Computed values

thermal ALD cycle Ir(CH₂CHCH₂)(CO)₃ / purge / H₂O₂ / purge for Ir on Ir(111), doses: 10 Pa for 2 s then 100 Pa for 10 s, with 5 s purges by a mean-field microkinetic model on RPBE//rev-vdW-DF2 (worse than guessing on published processes) (remark: this model missed its lab check; the model has no sink for the precursor's carbon, so any that stays limits growth; self-limited growth, with solid C favoured) -> net number of Ir atoms deposited per unit area per cycle at 100 °C 6.1 atoms/nm²